Computed values

InAlO3 (R32), uniaxial [1-100] strain of +2.25% by DFT-LDA => calculated energy gap 2.4 eV